alpha-Bi₂Se₃, 2D form, 2L; PBE+D3(BJ); EA 5.06 eV
polar orthorhombic ZrO₂, (100) surface, 7.8-Å-thick slab; HSE06@PBE; EA 3.04 eV [lab value: ZrO2 (phase not stated): electron affinity 2.5 eV]